Crystal & Symmetry & System & Method & Remark & Surface energy [J/m2] \\
\hline
Li1 Nb1 O6 Te1 & #146 & (10-11) surface plane & r2SCAN & may be polar & 1.44 \\
Sn2Te5 & C2/m & (001) surface & r2SCAN & - & 0.14 \\
Cr3 Fe1 O8 Zn2 & #166 & (01-12) surface plane & r2SCAN & may be polar & 1.73 \\
ordered Hf1.5Ti0.5N & #12 & (101) surface plane & r2SCAN & - & 2.00 \\
Ge1 Li2 O4 Pb1 & #121 & (001) surface plane & r²SCAN+rVV10 & - & 0.91 \\
Ge1 Ru1 Ti1 & #46 & (211) surface plane & r2SCAN & - & 2.12 \\
rubidium molybdate (Rb2MoO4) & #12 & (201) surface plane & r²SCAN+rVV10 & - & 0.38 \\
Cu1 O8 Tb1 W2 & #2 & (100) surface plane & r2SCAN & - & 0.53 \\
B1 Rh3 Sn1 & #140 & (100) surface plane & r2SCAN & - & 1.68 \\
MgCdGe2As4 & I-4 & (100) surface & r²SCAN+rVV10 & - & 0.86 \\
Be1 Ta1 & #63 & (100) surface plane & r2SCAN & - & 2.96 \\
Na2 O7 Se2 & #2 & (001) surface plane & r2SCAN & - & 0.23 \\
Ag6 Pd7 & #166 & (01-12) surface plane & r2SCAN & - & 1.20 \\
Co2TiSn & P4/mmm & (001) surface & r2SCAN & - & 1.47 \\
L12 Pd3Sn & #221 & (221) surface plane & LDA & - & 1.75 \\
ordered inverse spinel zinc orthotitanate & - & (110) surface plane & r2SCAN & - & 1.07 \\
Ba3ZrRu2O9 & P63/mmc & (11-20) surface & r2SCAN & - & 1.35 \\
PdInSb & F-43m & (331) surface & r2SCAN & - & 0.66 \\
CaAl2Si2-type BaCd2As2 & #164 & (20-21) surface plane & r²SCAN+rVV10 & - & 0.67 \\
Pt3Be2 & P-3m1 & (20-21) surface & r2SCAN & - & 2.30 \\
Bi4 Pb1 Te7 & #164 & (10-14) surface plane & r²SCAN+rVV10 & - & 0.42 \\
La3 N1 S3 & #62 & (102) surface plane & r²SCAN+D4 & - & 0.73 \\
PdGa3(NO2)4(NO3)16 & C2 & (20-1) surface & r²SCAN+rVV10 & perhaps lowered by a distortion & 0.27 \\
skutterudite Sn3Ir2Te3 & R-3 & (0001) surface & r²SCAN+rVV10 & - & 1.16 \\
lutetium dodecaboride (LuB12) & #225 & (110) surface plane & r²SCAN+rVV10 & - & 2.93 \\
Li2 O2 Pd1 & #71 & (010) surface plane & r2SCAN & - & 0.74 \\
B8 Nb1 P8 Si15 & #5 & (011) surface plane & r2SCAN & may be polar & 1.67 \\
Ni4B3 & C2/c & (11-1) surface, no spin & RPBE & - & 1.69 \\
Ag1 Cu2 Sb1 Te4 & #121 & (114) surface plane & r²SCAN+rVV10 & - & 0.42 \\
As1 C7 Si4 V20 & #35 & (101) surface plane & r2SCAN & - & 2.66 \\
Zn2TeS & Cm & (010) surface & r2SCAN & - & 0.33 \\
Sc2CoAgSn2 & Pmc21 & (011) surface & r²SCAN+rVV10 & - & 1.25 \\